Simulation summary

At the r2SCAN+U level, KBa7Fe2Ti3Nb3O24 [R3m] shows a decomposition energy (negative if stable) of 3 meV atom⁻¹.